Computed values

compound & space group & system & functional & remark & result & lab value \\
\hline
TaC & I4/mmm & neutral oxygen interstitial, -1.6% biaxial (001) strain, 32-atom supercell, C-rich conditions & MACE-MPA-0 (machine-learned potential) & - & formation energy 2.94 eV & - \\
ordered Ba$_{0.5}$Sr$_{0.5}$Al$_{4}$ & C2/m & - & r2SCAN meta-GGA & - & density of states within about 0.4 eV of the Fermi energy 0.251 states/eV per atom & - \\
AlB$_{5}$N$_{6}$ & Cm & freestanding sheet, 2 monolayers & r2SCAN+rVV10 & doubtful & CBM depth below vacuum 2.54 eV & - \\
MnPtSb & F$\bar{4}$3m & - & DFT (PBE) & - & density of states within about 0.4 eV of the Fermi energy 0.313 states/eV per atom; spin polarization near the Fermi level 65.80 %; maximum site-projected spin moment 3.866 Bohr magnetons & ordered moment 4.02 μB (half-Heusler, for Mn, spin moment only, XMCD sum rules) \\
ordered Zr$_{0.5}$Ti$_{0.5}$O$_{2}$ & P2$_{1}$/m & (010) face, film 5.8 angstroms in thickness & DFT (PBEsol) & - & γ$_{surf}$ 0.41 J/m² & - \\
MnCo & P$\bar{6}$m2 & (11$\bar{2}$0) face, film 7.3 angstroms in thickness & MEAM (force field) & - & γ$_{surf}$ 1.78 J/m² & - \\
ordered Mg$_{0.5}$Cd$_{0.5}$Te & R3m & neutral magnesium antisite on the cadmium site, 28-atom host supercell & PBE0 & - & calculated largest E$_{g}$ near the Fermi energy 3.147 eV; calculated ε(lowest unoccupied) − ε(highest occupied) 3.147 eV & - \\
InAl$_{3}$N$_{3}$As & P3m1 & neutral arsenic antisite on the aluminum site (next to 1 N), (0001) biaxial strain ε = +3% (indexed on the ordered crystal's axes), 32 atoms per cell, elemental reference states & DFT (PBEsol) & - & formation energy 0.46 eV & - \\
2H-VS$_{2}$ & - & freestanding sheet, 2 monolayers & PBE+D3(BJ) & - & work function 5.97 eV & - \\
CdGeI$_{4}$ & Pm & freestanding sheet, 1 layer thick & DFT-LDA & - & CBM depth below vacuum 4.27 eV & - \\
ordered Ge$_{0.5}$Si$_{0.5}$O$_{2}$ & Pc & boron atom occupying a silicon lattice site, 1 out of 4 & DFT-LDA & - & calculated largest E$_{g}$ near the Fermi energy 4.232 eV; calculated ε(lowest unoccupied) − ε(highest occupied) 0.149 eV & - \\
ordered PdTe$_{0.5}$Se$_{1.5}$ & P2$_{1}$ & - & SevenNet-l3i5 (machine-learned potential) & - & formation energy from the elements -0.28 eV per atom & - \\
ordered Al$_{0.5}$In$_{0.125}$Ga$_{0.375}$N & P$\bar{4}$ & - & MACE-MPA-0 (machine-learned potential) & - & mixing energy relative to In$_{5}$Ga$_{3}$N$_{8}$ and Al$_{5}$Ga$_{3}$N$_{8}$ in the P$\bar{4}$ structure 12.37 meV per atom & - \\
tetragonal SrTiO$_{3}$ & I4/mcm & - & DFT (PBEsol) & - & cell length a 5.487 Å; c lattice constant 7.809 Å; ρ$_{calc}$ 5.184 g/cm³; ⟨d$_{NN}$⟩ 2.084 Å; shortest interatomic contact 1.949 Å & a = 5.51, c = 7.798 Å (tetragonal, below 105 K); SrTiO3 (cubic, Pm-3m): density 5.116 g/cm³ (single crystal, 293 K) \\
Cr$_{2}$GaC MAX phase & - & nitrogen atom occupying a carbon lattice site, 12.5% N-doped & DFT (PBEsol) & - & density of states within about 0.4 eV of the Fermi energy 0.930 states/eV per atom & - \\
ordered Hg$_{0.5}$Zn$_{0.5}$F$_{2}$ & Cmmm & (100) face, film 14.0 angstroms in thickness & PBEsol+D3(BJ) & - & E$_{vac}$ − E$_{VBM}$ 7.85 eV & - \\
TiN & - & (110) face, film 5.9 angstroms in thickness & DFT-LDA & - & calculated VBM–CBM gap 0.00 eV & bulk TiN (rock-salt (B1), Fm-3m): band gap 0 eV (a metal, no gap) \\
TiO2 & Pnma & neutral O vacancy (3-fold site), 24-atom cell, O-rich & r2SCAN meta-GGA & doubtful: it includes the strain energy of another functional's geometry & formation energy 5.56 eV & - \\
Nb$_{3}$CN$_{2}$ & P$\bar{6}$m2 & (11$\bar{2}$0) face, film 7.5 angstroms in thickness & DFT (PBE) & - & ⟨d$_{NN}$⟩ 2.139 Å; slab thickness between the outermost nuclei 5.803 Å; shortest interatomic contact 2.030 Å & - \\
ordered InAs$_{0.5}$P$_{0.5}$ & P$\bar{4}$m2 & - & optB88-vdW & doubtful & VRH shear modulus G 21.27 GPa; Hill-averaged Young's modulus 56.29 GPa; isotropic Poisson ratio (VRH) 0.323; longitudinal sound velocity v$_{l}$ (polycrystalline) 4.071 km s⁻¹; transverse sound velocity v$_{t}$ of the polycrystalline aggregate 2.080 km s⁻¹; Debye temperature from elastic wave velocities 227.6 K & - \\
ordered W$_{0.125}$Mo$_{0.875}$N & Cm & neutral molybdenum vacancy (site 3 of 5), relative to the pure elements, supercell of 32 atoms & DFT-LDA & doubtful: it includes the strain energy of another functional's geometry & formation energy 1.93 eV & - \\
4H-Cu & P6$_{3}$/mmc & (10$\bar{1}$0) face, film 8.9 angstroms in thickness & DFT (PBE) & - & work function 4.61 eV & Cu (phase not stated): work function 4.65 eV (polycrystal or average over low-index faces) \\
ordered Na$_{0.5}$Li$_{0.5}$TaO$_{3}$ & R3 & - & MACE-MPA-0 (machine-learned potential) & - & V/N 11.7 A^3/atom & - \\
BiSi2TaO8 & I-4m2 & (100) surface, 10.3 Å film & DFT (PBE) & - & ⟨d$_{NN}$⟩ 1.736 Å; slab thickness between the outermost nuclei 9.237 Å; shortest interatomic contact 1.605 Å & - \\